r²SCAN+rVV10 gives cubic MgSb3 [Im-3m] a compression modulus of 58 GPa.

r2SCAN gives KBaInTe2 [R3m] a compression modulus of 15 GPa.

PBEsol gives rhombohedral Ti4C3 [R-3m] a compression modulus of 186 GPa.

r2SCAN predicts that monoclinic CsYNi4Hf4Te10 [Cm] has a compression modulus of 17 GPa.

r2SCAN predicts that trigonal MnTa2Si4N9 [P3m1] has a compression modulus of 105 GPa.

r2SCAN predicts that tetragonal AgAlGe2As4 [I-4] has a compression modulus of 68 GPa.

r2SCAN predicts that monoclinic KSc2InS4 [P2/m] has a compression modulus of 53 GPa.

r2SCAN gives cubic PdZnAs [F-43m] a compression modulus of 117 GPa.

r2SCAN gives orthorhombic LaPd2O3 [Pmmn] a compression modulus of 98 GPa.

Experimentally, AlO(OH) (phase not stated) has a bulk modulus of 134 GPa. r2SCAN predicts that AlO(OH) [R3m] has a compression modulus of 128 GPa.

r²SCAN+rVV10 predicts that tetragonal NaPrS2 [P4/mmm] has a compression modulus of 67 GPa.

r²SCAN+U predicts that triclinic Cs5CuNi2Al2O10 [P1] has a compression modulus of 34 GPa.

r2SCAN gives monoclinic Be2Sn2As3P [C2] a compression modulus of 71 GPa.

r2SCAN predicts that tetragonal Sc3Rh4Al [P4/mmm] has a compression modulus of 164 GPa.

r2SCAN predicts that tetragonal RuIr2O6 [P42/mnm] has a compression modulus of 284 GPa.

r2SCAN gives hexagonal LiSm3SnSe3S4 [P63] a compression modulus of 60 GPa.